{"formula": "monoclinic Pt₃BiIn₆", "sg": "Cm, no. 8", "xc": "PET-OMat-S (machine-learned potential)", "remark": "doubtful: the cell and its end members may not have kept one structure", "formation energy referenced to the P-3m1 phases of In₃Bi₂ and In₃Pt₂ [meV atom⁻¹]": 63.95}